First-principles data

- Hf1 N3 Zr2 in #59: DFT-PBE density of states within about 0.4 eV of the Fermi level 0.323 states/eV per atom
- Br1 Cl5 Ni3 in #8, 2D form, 1 layer: rev-vdW-DF2 energy of formation -0.68 eV/atom
- Al4 Ni1 in #12, neutral aluminum vacancy, 30-atom cell: DFT-PBEsol mean outward shift of the defect site's first shell of neighbours -0.065 Å, largest shift of a host atom 0.527 Å
- Al3 As1 P2, (100)-oriented film, about 8 Å thick ({110} on the underlying cubic axes): DFT-HSE06 calculated smallest direct gap 2.366 eV
- CsLaNF in R3m, (11-20) surface, 7.7 Å film: DFT-r2SCAN (remark: doubtful: it includes the strain energy of another functional's geometry) surface energy 0.60 J/m2
- S4 Sn1 Ti1 in #12, 2D form, 2 layers: DFT-PBE (remark: doubtful) density of states within about 0.2 eV of the Fermi level 0.148 states/eV per atom
- CdI2-type FeI2, neutral hydrogen interstitial, 24-atom cell: rev-vdW-DF2 largest shift of a host atom 0.754 Å
- beta-Sn3N4(0001) in #176, 3.5 Å film: PBE+D3 calculated smallest direct gap 1.261 eV; vs experiment: bulk Sn3N4 (γ, spinel, Fd-3m): band gap 1.6 eV (direct, approximate)
- Ni4GeSi3 in Amm2: SCAN (remark: doubtful: it includes the strain energy of another functional's geometry) energy of formation -0.39 eV/atom
- Hf1 Mo1 N2(11-20) in #187, 5.5 Å film: DFT-r2SCAN density of states within about 0.2 eV of the Fermi level 0.242 states/eV per atom
- Co2GaAl2 in P3m1, Zn substituting for Al (6-fold site), 1 in 12: SevenNet-0 (machine-learned potential) substitution energy 1.15 eV
- Ag1 F4 H2 Na1(010) in #12, 7.0 Å film: DFT-PBEsol surface energy 0.20 J/m2
- ZrTiS3Se in P3m1, As substituting for S (site 2 of 3), 1 in 12: r2SCAN+D3(BJ) density of states within about 0.4 eV of the Fermi level 0.248 states/eV per atom
- Pb1 Se5 Sn4 in #139: DFT (LDA) bulk modulus 60 GPa
- Ge1 Ni1 Ru1 Si1 in #4: PET-OMat-S (machine-learned potential) shear modulus (Hill average) 73.76 GPa, Young's modulus (Hill average) 194.2 GPa, Poisson's ratio (Hill average) 0.317, longitudinal speed of sound in a polycrystal 5.746 km/s, transverse speed of sound in a polycrystal 2.977 km/s, elastic Debye temperature 422.0 K
- Nb1 O4 V1(100) in #44, 4.0 Å film: DFT-PBE ionization energy 4.26 eV
- N2 Ta1 V1(100) in #44, 8.6 Å film: DFT-PBEsol work function 3.99 eV
- Ni1 Si1 V1(110) in #216, 5.7 Å film: DFT-PBEsol (remark: doubtful) density of states within about 0.2 eV of the Fermi level 0.570 states/eV per atom, spin polarisation near the Fermi level -10.30 %
- Co1 Ge1 Ru1 Si1(110) in #99, 6.6 Å film: MACE-MPA-0 (machine-learned potential) surface energy 1.19 J/m2
- CaLaAlO4 in I4mm, (100) surface, 9.3 Å film: DFT-PBEsol electron affinity 1.64 eV
- Pd2GeSi in P21/m, (001) surface, 6.3 Å film: DFT (LDA) (remark: doubtful: it includes the strain energy of another functional's geometry) surface energy 1.44 J/m2
- In1 Sb1(010) in #59, 8.8 Å film: MACE-MPA-0 (machine-learned potential) surface energy 0.27 J/m2
- InS in P63/mmc: PBE+D3(BJ) lattice constant a 3.883 Å, lattice constant c 16.18 Å, density 4.618 g/cm³, mean distance to the nearest neighbour 2.535 Å, mean spacing of the layers 8.090 Å; vs experiment: InS (Pnnm): density 5.18 g/cm³
- Ge1 O6 Si2 in #5, indium on the silicon site, 1 in 8: DFT-PBE lattice constant a 8.931 Å, lattice constant b 5.107 Å, lattice constant c 5.601 Å, mean distance from the doped site to its 4 nearest neighbours 2.035 Å, change in volume per atom 4.031 %
- Al2 Co1 Ni4 Si3 in #38, silver on the nickel site (next to 2 Al, 6 Ni and 6 Si), 25% Ag: DFT-r2SCAN lattice constant a 2.724 Å, lattice constant b 3.955 Å, lattice constant c 23.54 Å, mean distance from the doped site to its 14 nearest neighbours 3.093 Å, change in volume per atom 15.09 %
- Hf3TaC2N2 in R-3m, Zr substituting for Hf (next to 6 N), 1 in 12: DFT-PBE density of states within about 0.4 eV of the Fermi level 0.285 states/eV per atom
- SrCaSn in Pnma: DFT-HSE06 calculated band gap 0.59 eV
- Co1 Fe1(11-20) in #166, 8.7 Å film: MACE-MPA-0 (machine-learned potential) surface energy 2.38 J/m2
- Si2CGe in Pm, neutral C vacancy (next to 3 Ge and 1 Si), 32-atom cell, from the pure elements: DFT-PBE (remark: doubtful: it includes the strain energy of another functional's geometry) defect formation energy -0.20 eV
- In2BiTe3, (10-10) film, about 8 Å thick ({211} on the underlying cubic axes), with Sc for the outermost In: DFT-PBEsol mean distance to the nearest neighbour 2.878 Å, height between the outermost atoms 5.990 Å, distance from a replaced site to the nearest atom of the rest of the film 2.760 Å
- O5 Sb1 Ta1 in #12, neutral tantalum vacancy, 28-atom cell: DFT-r2SCAN (remark: doubtful) net spin moment of the cell 4.998 μB
- Ge1 H1 Si3, 2D form: DFT-PBE ionization energy 4.45 eV